Calculated properties

## monoclinic RbCuSbCl5 in C2/c
r2SCAN+rVV10 results
electrons per atom (filled shells, Sb 5p): 2.0
electrons per atom (filled shells, Cl 3p): 5.5
band centre from the valence band top (filled shells, Cl 3p): -3.80 eV